Calculated properties

Formula; System; Functional; Remark; Lower limit of log10 of the uptake rate on Cu(111) over that on SiO2 (150 °C); Upper limit of log10 of the uptake rate on Cu(111) over that on SiO2 (150 °C)
clean copper (111) versus OH-terminated amorphous SiO2 (4.1 OH/nm²); "initial uptake of Hf(NO3)4 after the inhibitor butanethiol (100 Pa; a layer with a one-molecule gap in each cell wherever it stays), 10 Pa precursor partial pressure"; transition-state theory on optB88-vdW//r²SCAN+rVV10 (no better than guessing on published processes); "r2SCAN+rVV10 missed its lab check on sticking probabilities; first steps on ideal surfaces, not a film's selectivity; one patch of a glass that a learned potential made; the limits are for a further step that takes 1 s or no time; the slab has a lower form; this approach missed its lab check on selectivity; uptake on Cu(111) is rough"; -17.7; -16.2